Computed values

GGA-PBEsol predicts that Hf2CN (R3m) has a mean density of states in a window of roughly ±0.4 eV centred on EF of 0.327 states/eV per atom.

r2SCAN meta-GGA predicts that silver replacing platinum in Fe2Co2PtNi7 (P4/mmm) (1 in 4) has a mean density of states in a window of roughly ±0.4 eV centred on EF of 0.789 states/eV per atom, a spin polarisation of the electronic states near the Fermi level of -63.04 %, a total spin magnetic moment of the cell of 58.41 Bohr magnetons and a highest spin magnetic moment among all atomic sites of 3.094 Bohr magnetons.

r2SCAN-L gives Co substituting for Ni (next to 3 Ge and 3 Si) in Pt4Ni4Ge5Si3 (Cm) (1 in 8) a mean density of states in a window of roughly ±0.4 eV centred on EF of 0.326 states/eV per atom.

GGA-PBEsol predicts that Ba2Ti2O5 (P4/mmm) has a mean density of states in a window of roughly ±0.4 eV centred on EF of 0.379 states/eV per atom.

optB88-vdW gives rhodium replacing platinum in sudovikovite (PtSe2) (1 in 9) a mean density of states in a window of roughly ±0.4 eV centred on EF of 0.216 states/eV per atom.

r2SCAN+SOC predicts that Hf3Ge2 (P4/mbm) has a mean density of states in a window of roughly ±0.4 eV centred on EF of 0.609 states/eV per atom.

HISS gives cobalt replacing palladium (site 1 of 2) in Ni3Ti-type TiPd3 (1 in 36) a mean density of states in a window of roughly ±0.4 eV centred on EF of 0.178 states/eV per atom.

r2SCAN meta-GGA predicts that a neutral Ni vacancy (6-fold site) in W4Ni9 (R-3m) (52-atom cell) has a mean density of states in a window of roughly ±0.4 eV centred on EF of 1.073 states/eV per atom.

GGA-PBEsol gives a neutral Ga vacancy (site 1 of 2) in InGa3As2Sb2 (Pmm2) (32-atom cell) a mean density of states in a window of roughly ±0.4 eV centred on EF of 0.286 states/eV per atom.

r2SCAN+SOC gives cadmium replacing tin in Ta3Sn (Pm-3n) (1 in 8) a mean density of states in a window of roughly ±0.4 eV centred on EF of 0.989 states/eV per atom.

DFT-LDA gives Mg15Sc (P-6m2) a mean density of states in a window of roughly ±0.4 eV centred on EF of 0.509 states/eV per atom.

MGGAC gives Ta3MoSi2C6 (P3m1) a mean density of states in a window of roughly ±0.4 eV centred on EF of 0.366 states/eV per atom.

HSE06 hybrid DFT gives niobium replacing hafnium in Hf2ZrTaSi2 (Fmm2) (1 in 12) a mean density of states in a window of roughly ±0.4 eV centred on EF of 0.355 states/eV per atom.

r2SCAN meta-GGA gives gold replacing tantalum (6-fold site) in Ta4AlC3 (P6_3/mmc) (3.12% Au) a mean density of states in a window of roughly ±0.4 eV centred on EF of 0.280 states/eV per atom.

r2SCAN+rVV10 gives Fe substituting for Co (site 2 of 2) in Co4Pt5Cu (P4/mmm) (12.5% Fe) a mean density of states in a window of roughly ±0.4 eV centred on EF of 0.699 states/eV per atom, a spin polarisation of the electronic states near the Fermi level of -52.60 %, a total spin magnetic moment of the cell of 21.11 Bohr magnetons and a highest spin magnetic moment among all atomic sites of 3.398 Bohr magnetons.

GGA-PBEsol gives a neutral nickel-on-cobalt antisite (site 1 of 3) in La2Co3NiSi4 (P-4m2) (30-atom cell) a mean density of states in a window of roughly ±0.4 eV centred on EF of 0.810 states/eV per atom, a spin polarisation of the electronic states near the Fermi level of 2.38 %, a total spin magnetic moment of the cell of 3.3 Bohr magnetons and a highest spin magnetic moment among all atomic sites of 0.611 Bohr magnetons.